Computed values

[DD-RSH-CAM] Al7InN8 (space group Cm, No. 8), strontium-on-aluminum substitution (Sr_Al), an ordered alloy, on the 2a site with 4 N neighbours at a mean 1.91 Å: minimum Sr–N interatomic distance in charge state +2 = 2.30 Å, magnitude of the Sr displacement from its lattice site for defect charge +2 = 0.10 Å, minimum Sr–N interatomic distance in charge state +1 = 2.31 Å, magnitude of the Sr displacement from its lattice site for defect charge +1 = 0.12 Å, minimum Sr–N interatomic distance in charge state 0 = 2.33 Å, magnitude of the Sr displacement from its lattice site for defect charge 0 = 0.13 Å